Cu2GeTe2S (space group Cc), neutral S vacancy | r2SCAN+rVV10 | change of the net moment by a vacancy: 0.00 μB
Ac₅Pd₂O₁₂ (space group C2/m, no. 12), neutral missing O atom (V_O) | r²SCAN | change of the net moment by a vacancy: -1.9 μB
MgMoN2 (space group P63/mmc), neutral Mg vacancy | r²SCAN | change of the net moment by a vacancy: 0.00 μB
CaPdIn₅ (space group P4/mmm, no. 123), neutral missing In atom (V_In) | PBEsol | change of the net moment by a vacancy: 0.00 μB
BiScO₄ (space group P2/c, no. 13), neutral missing Sc atom (V_Sc) | r²SCAN | change of the net moment by a vacancy: 1 μB
BaRu₂Sb₂ (space group I4/mmm, no. 139), neutral missing Ru atom (V_Ru) | r2SCAN+rVV10 | change of the net moment by a vacancy: 0.00 μB
rhombohedral LaWN₃, neutral missing W atom (V_W) | r²SCAN | change of the net moment by a vacancy: 0.00 μB
Mg₂ZnO₃ (space group Immm, no. 71), neutral missing O atom (V_O) | r²SCAN | change of the net moment by a vacancy: 0.00 μB
Sr3AlAs3 (space group Cmce), neutral Al vacancy | r²SCAN | change of the net moment by a vacancy: 0.00 μB
ilmenite-type TlSbO₃, neutral missing O atom (V_O) | r2SCAN+rVV10 | change of the net moment by a vacancy: 0.00 μB
D024 ZrPd₃ (space group P6₃/mmc, no. 194), neutral missing Pd atom (V_Pd) | r²SCAN | change of the net moment by a vacancy: 0.00 μB
double perovskite Ca₂MnReO₆ (space group P2₁/c, no. 14), neutral missing O atom (V_O) | r²SCAN | change of the net moment by a vacancy: 2 μB
Hf₅RhSb₂ (space group I4/mcm, no. 140), neutral missing Hf atom (V_Hf) | LDA | change of the net moment by a vacancy: 0.00 μB
NbON (space group I4₁md, no. 109), neutral missing Nb atom (V_Nb) | r²SCAN | change of the net moment by a vacancy: 0.00 μB
Ba₃SnN (space group P6₃/mmc, no. 194), neutral missing N atom (V_N) | r²SCAN | change of the net moment by a vacancy: -4.83 μB
Na₄Ti₅O₁₂ (space group Cm, no. 8), neutral missing Ti atom (V_Ti) | r²SCAN | change of the net moment by a vacancy: 0.00 μB